Computed values

[HSE06 hybrid DFT] monoclinic HfO2, complex formed by N on the O site and Y on the Hf site (remark: the host may rearrange around N_O–Y_Hf(+1)): binding energy E_b (> 0 is attractive) for (N_O-Y_Hf) (q = +1) formed from N_O (q = +2) + Y_Hf (q = -1) = 0.56 eV